Simulation summary

| Crystal | System | Method | Remark | Residual kinetic energy of the retained atoms when the run ends at 247 fs [eV] | Potential energy change at the end of the simulation (247 fs) [eV] | Time-integrated power lost through damping to the surrounding solid at the end of the 247 fs trajectory [eV] |
|---|---|---|---|---|---|---|
| amorphous SiO2 slab bearing 1.4 free OH groups per square nanometer | one impact of a neutral 5 eV Cl atom, incident along the normal, on a line that passes 0.34 Å from O 0.6 Å below the top and 1.46 Å from Si 1.2 Å below the top, slab at 0 K | r2SCAN molecular dynamics | the total energy wasn't well conserved; one trajectory, not a mean; a learned potential made the glass | 2.16 | 1.32 | 1.66 |